How well do first-principles methods describe panichiite ((NH4)2SnCl6)?

### Poisson's ratio
| source | value | notes |
|---|---|---|
| r2SCAN+rVV10 | 0.28 | calculated |
| expt. | 0.24 | 292 K, Hill average of single-crystal elastic constants |